Calculated properties

| crystal | symmetry | method | highest mode slope [cm-1/GPa] | highest mode Gruneisen parameter | least Gruneisen parameter of modes from 50 cm-1 | bulk modulus [GPa] |
|---|---|---|---|---|---|---|
| spinel Co3Se4 | Fd-3m | r2SCAN meta-GGA | 3.6 | 1.11 | -0.6 | 90 |